DFT results

The reaction Ru(tmm)(CO)3 → Ru(tmm)(CO)2* + CO* (Ru(tmm)(CO)3 = tricarbonyl(trimethylenemethane)ruthenium) at a full inhibitor layer of 1,3-dimethylimidazol-2-ylidene (bound by IMe → C5H7N2* + ½ H2; 3.4 per nm²), less one molecule per cell, on clean TiN (100) facet (1.78 nm² cell) was studied in optB88-vdW//r²SCAN+rVV10 (remark: not checked against measurements; a higher saddle may lie on the way; an unconfirmed saddle; its electronic state is in doubt), where its transition-state energy relative to the separated reactants equals 0.54 eV, its ETS − EIS, with the adsorbed state as initial state (IS) equals 1.44 eV and its change in transition-state energy on inhibition, inhibited minus uninhibited, most favourable site on each surface equals 1.12 eV.
The reaction O-H* + Ir(MeCp)(chd) → O-Ir(MeCp)(chd·H)* (Ir(MeCp)(chd) = (1,3-cyclohexadiene)(methylcyclopentadienyl)iridium) at a full inhibitor layer of (dimethylamino)trimethylsilane (bound by SiMe3(NMe2) + H* → SiC3H9* + C2H7N; 2.8 per nm²), less one molecule per cell, on a-SiO2 with a surface OH coverage of 4.1 per nm² (1.45 nm² cell) was studied in r²SCAN+rVV10 (remark: not checked against measurements; one patch of a glass that a learned potential made; the slab has a lower form), where its transition-state energy relative to the separated reactants equals 1.47 eV, its ETS − EIS, with the adsorbed state as initial state (IS) equals 2.18 eV, its change in transition-state energy on inhibition, inhibited minus uninhibited, most favourable site on each surface equals 1.54 eV and its E(adsorbed products) − E(separated reactants) equals 0.52 eV.
Within rev-vdW-DF2//r²SCAN+rVV10, the reaction [C5H7O2]* + HfCp2Me2 → Me* + [C5H7O2]Hf(C5H5)2Me* (HfCp2Me2 = bis(cyclopentadienyl)dimethylhafnium) at a full inhibitor layer of acetylacetone (enol) (bound by Hacac → C5H7O2* + ½ H2; 2.5 per nm²) on bare Ru(0001) (1.57 nm² cell) (remark: not checked against measurements; other bonds change too) is found to have a transition-state energy relative to the separated reactants of 0.20 eV, an ETS − EIS, with the adsorbed state as initial state (IS) of 1.01 eV and an E(adsorbed products) − E(separated reactants) of -1.34 eV.
The reaction O-H* + Hf(NMe2)4 → O-Hf(NMe2)3* + HNMe2 (Hf(NMe2)4 = tetrakis(dimethylamido)hafnium) at a full inhibitor layer of dichlorodimethylsilane (bound by SiMe2Cl2 + H* → SiC2H6Cl* + HCl; 3.3 per nm²), less one molecule per cell, on amorphous HfO2 with 6.7 OH per nm² (1.19 nm² cell) was studied in rev-vdW-DF2//r²SCAN+rVV10 (remark: not checked against measurements; one patch of a glass that a learned potential made; the top may be a constrained point on the way into the layer), where its transition-state energy relative to the separated reactants equals -0.06 eV, its ETS − EIS, with the adsorbed state as initial state (IS) equals 0.54 eV and its change in transition-state energy on inhibition, inhibited minus uninhibited, most favourable site on each surface equals 1.61 eV.
The reaction [C4H9S]* + HfCl4 → Cl* + [C4H9S]HfCl3 at a full inhibitor layer of butanethiol (bound by BuSH → C4H9S* + ½ H2; 5.9 per nm²) on bare (100) face of copper (1.01 nm² cell) was studied in optB88-vdW//r²SCAN+rVV10 (remark: not checked against measurements; a higher saddle may lie on the way; from a constrained structure, not a true saddle; the true top may be higher), where its transition-state energy relative to the separated reactants equals 1.97 eV and its ETS − EIS, with the adsorbed state as initial state (IS) equals 2.42 eV.
Within optB88-vdW//r²SCAN+rVV10, the reaction [C4H9S]* + Hf(NEtMe)4 → NEtMe* + [C4H9S]Hf(NEtMe)3 (Hf(NEtMe)4 = tetrakis(ethylmethylamido)hafnium) at a full inhibitor layer of butanethiol (bound by BuSH → C4H9S* + ½ H2; 6.1 per nm²) on bare (110) face of tungsten (1.48 nm² cell) (remark: not checked against measurements; an inhibitor lifts off the surface, over an unknown barrier; from a constrained structure, not a true saddle) is found to have a transition-state energy relative to the separated reactants of 8.57 eV and an ETS − EIS, with the adsorbed state as initial state (IS) of 9.37 eV.